Calculated properties

According to DFT-PBE, trigonal Ga3NPAs in P3m1, trigonal (fixed Al3NPAs cell) has a density of electronic states g(E) within roughly 0.2 eV on either side of the Fermi level of 0.083 states/eV per atom.
According to DFT-PBEsol, A15 niobium-germanium has a density of electronic states g(E) within roughly 0.2 eV on either side of the Fermi level of 1.387 states/eV per atom.
According to DFT (LDA), Al2NAs in P-4m2 has a density of electronic states g(E) within roughly 0.2 eV on either side of the Fermi level of 0.230 states/eV per atom and a mean magnitude of the group velocity on the Fermi surface of 4.757 10⁵ m/s.
At the DFT (LDA) level, monoclinic MnCoB2 in P21/m, monoclinic shows a density of electronic states g(E) within roughly 0.2 eV on either side of the Fermi level of 0.733 states/eV per atom, a DOS spin polarization near EF of -34.81 % and a largest local spin magnetic moment μ_spin of 1.391 Bohr magnetons.
At the DFT-r2SCAN level, tetragonal ThInTe in P4/nmm, tetragonal (fixed ThBiTe cell) shows a density of electronic states g(E) within roughly 0.2 eV on either side of the Fermi level of 0.553 states/eV per atom, a polycrystalline shear modulus in the Voigt-Reuss-Hill approximation of 31.26 GPa, an isotropic Young's modulus in the Voigt–Reuss–Hill (VRH) scheme of 78.29 GPa, a c11 of 84.46 GPa, a c12 of 44.62 GPa and a c13 of 33.35 GPa.
At the DFT-PBEsol level, tetragonal ZnGa2SiO6 in P4/mmm, tetragonal (fixed ZnIn2SiO6 cell) shows a density of electronic states g(E) within roughly 0.2 eV on either side of the Fermi level of 0.444 states/eV per atom.
According to DFT (LDA), orthorhombic vanadium dioxide (VO2) in Pnnm, orthorhombic (fixed MnO2 cell) has a density of electronic states g(E) within roughly 0.2 eV on either side of the Fermi level of 0.939 states/eV per atom and a largest local spin magnetic moment μ_spin of 0.001 Bohr magnetons.
According to DFT-r2SCAN, rhombohedral Pd3Cu3Sn2 in R-3m, rhombohedral has a density of electronic states g(E) within roughly 0.2 eV on either side of the Fermi level of 0.333 states/eV per atom.
According to DFT-PBE, monoclinic Fe2CoPt in P2/m, monoclinic has a density of electronic states g(E) within roughly 0.2 eV on either side of the Fermi level of 1.011 states/eV per atom, a mean magnitude of the group velocity on the Fermi surface of 2.730 10⁵ m/s, a DOS spin polarization near EF of -66.24 % and a largest local spin magnetic moment μ_spin of 2.772 Bohr magnetons.
At the DFT-PBEsol level, trigonal VFeC in P3m1, trigonal shows a density of electronic states g(E) within roughly 0.2 eV on either side of the Fermi level of 1.031 states/eV per atom, a mean magnitude of the group velocity on the Fermi surface of 2.214 10⁵ m/s, a DOS spin polarization near EF of 1.84 % and a largest local spin magnetic moment μ_spin of 0.753 Bohr magnetons.
According to SCAN, trigonal ZrTaS3Te in P3m1, trigonal has a density of electronic states g(E) within roughly 0.2 eV on either side of the Fermi level of 0.768 states/eV per atom.
At the DFT-PBE level, cubic nickel antimonide (NiSb) in F-43m, cubic shows a density of electronic states g(E) within roughly 0.2 eV on either side of the Fermi level of 0.855 states/eV per atom, a mean magnitude of the group velocity on the Fermi surface of 6.630 10⁵ m/s and a ΔE (vs. P63/mmc phase) of 450.0 meV/atom.